tetragonal K2NaNbO4 (100) [I-4], film 14.3 angstroms in thickness | HSE12s | calculated energy band gap: 4.9 eV
Ti4FeNi [Cmmm] | GGA-PBEsol | atomic volume: 14 A^3/atom
VRh3Ga2 [P4/mmm], (110) surface, 8.0 Å film | r²SCAN+SOC | work function Φ: 4.7 eV
monoclinic In3S6Sb [P2_1/m] | PET-OMAD-S (machine-learned potential) | ΔHf: -0.5 eV atom⁻¹
trigonal NiRhRu4 [P3m1] | r²SCAN+rVV10 (remark: doubtful: it includes the strain energy of another functional's geometry) | ΔHf: 0.1 eV atom⁻¹
rhombohedral BaSb2Th (11-20) [R-3m], film 9.2 angstroms in thickness | HSE06 hybrid DFT | calculated lowest direct bandgap: 0.947 eV
orthorhombic CsKMgS4Sn [I222] | r2SCAN meta-GGA | average electron effective mass: 0.44 m0
tetragonal MoNi8V [P4/m] | GGA-PBEsol | calculated energy band gap: 0.0 eV
monoclinic Au6ScZr2 (010) [C2/m], film 7.7 angstroms in thickness | HISS (remark: doubtful: it includes the strain energy of another functional's geometry) | surface energy γ: 1.1 J/m2
Hg6Cd2SeS3Te4 [Pm] | r2SCAN meta-GGA | volumetric mass density: 7.076 g/cm3 | average distance from each atom to its closest neighbor: 2.652 Å | cell parameter a: 7.689 Å | unit cell dimension b: 4.441 Å | cell parameter along the c axis: 14.76 Å | β angle of the conventional unit cell: 100.1 °
orthorhombic Al2B7CMo2 [Fmm2], dopants on mutually distant sites | GGA-PBEsol | D(E) averaged from about 0.4 eV below to about 0.4 eV above EF: 0.278 states/eV per atom | energy change ΔE on forming the pair from isolated defects: -0.109 eV
orthorhombic AgCsSe4 [P2_12_12_1], V_Se^{0} (next to 2 Ag and 1 Se), pure-element reservoirs, 24-atom supercell | r2SCAN meta-GGA | E_form: 0.6 eV
RbK2TiCl6 [R-3] | GGA-PBEsol | net magnetization: 0.1 μB per atom
B2NP [P-4m2] | r2SCAN meta-GGA | average electron effective mass: 0.32 m0
orthorhombic CuGeO3 [Pmma], Pt substituting for Ge, 1 in 8 | rVV10 (remark: not the ground state; doubtful: the cells may be in different spin or electronic states, so their differences needn't come from the stated change) | substitution energy E_sub: 5.2 eV
Ga2B3N3As2 [Cm], Ge substituting for As (3-fold site), 25% Ge | WC | D(E) averaged from about 0.4 eV below to about 0.4 eV above EF: 0.049 states/eV per atom
monoclinic LaSb6Y5 (010) [C2/m], film 6.5 angstroms in thickness | r2SCAN meta-GGA | D(E) averaged from about 0.2 eV below to about 0.2 eV above EF: 0.457 states/eV per atom
monoclinic C4Ge3Si (010) [Cm], film 6.5 angstroms in thickness | HSE06 hybrid DFT (remark: doubtful: it includes the strain energy of another functional's geometry) | surface energy γ: 1.0 J/m2
rhombohedral Mo2Nb3W2 [R-3m] | PET-OMAD-S (machine-learned potential) | bulk modulus B: 221 GPa
tetragonal CuSr2 (101) [I4/mcm], film 10.3 angstroms in thickness | r2SCAN meta-GGA | average distance from each atom to its closest neighbor: 2.896 Å | slab thickness between the outermost nuclei: 8.761 Å | separation of the closest pair of atoms: 2.444 Å
tetragonal NaRbSe (100) [P4/nmm], film 4.8 angstroms in thickness | r2SCAN meta-GGA | surface energy γ: 0.3 J/m2
hexagonal Ge2Pd6S (10-10) [P-62m], film 17.9 angstroms in thickness | r2SCAN meta-GGA | calculated energy band gap: 0.0 eV
Ga4Bi3SbS8 [R-3m] | HSE06 hybrid DFT (remark: doubtful: it includes the strain energy of another functional's geometry) | formation energy referenced to the R-3m phases of GaBiS2 and GaSbS2: 4.359 meV per atom
triclinic Ag4Al5 (100) [P-1], film 4.0 angstroms in thickness | HSE12 | calculated energy band gap: 0.0 eV
rhombohedral Ga3Hf2W [R-3m] | r2SCAN meta-GGA | C33: 292.8 GPa | C44: 113.3 GPa | VRH Poisson's ratio: 0.252 | vL (polycrystal): 4.835 km/s | transverse elastic wave velocity in the polycrystal: 2.783 km/s | elastic Debye temperature θD: 357.6 K
Hf3Zr3TiN7 [I4mm], C substituting for N (site 5 of 7), 7.14% C | HSE06 hybrid DFT | D(E) averaged from about 0.4 eV below to about 0.4 eV above EF: 0.276 states/eV per atom
Hf2Pt3Ni3 [Pmmm] | GGA-PBEsol | atomic volume: 14 A^3/atom
monoclinic Cu2GaY2 [C2/c] | GGA-PBEsol | bulk modulus B: 86 GPa
Co2CuAl2 [Fmmm] | PBEsol+DMFT | calculated energy band gap: 0.0 eV
Na6LaLuAs4 [C2/m] | GGA-PBEsol | G_Hill: 26.27 GPa | Young's modulus E in the Hill approximation: 64.99 GPa | formation energy referenced to the P-3m1 phases of Na3LaAs2 and Na3LuAs2: 9.606 meV per atom | VRH Poisson's ratio: 0.237 | vL (polycrystal): 4.065 km/s | transverse elastic wave velocity in the polycrystal: 2.387 km/s
monoclinic Ba2S5SnSr2 [Cm] | GGA-PBEsol (remark: doubtful) | R(589 nm): 17.42 % | Im(ñ) at 589 nm: 0.010
trigonal InSSbSe2 [P3m1], nanosheet, N = 2 layers | HLE17 | harmonic mean of the directional hole effective masses: 0.591 m0